crystal	symmetry	method	maximum phonon frequency [1/cm]	maximum longitudinal phonon frequency at the Gamma point [1/cm]	first moment of the normalized phonon density of states [1/cm]	Debye temperature from the mean phonon frequency [K]	max. phononic bandgap width [1/cm]	ZPVE [meV/atom]
Cd2OS	I-42d	r2SCAN	447	447	213	408	87	39.6